Computed values

According to HSE, Se substituting for Bi in Li2Ba2SbBi in P-6m2 (1 in 4) has a substitution energy of -0.79 eV.
According to GGA-PBEsol, hexagonal CoSn8 in P-62m has a bulk modulus of 55 GPa.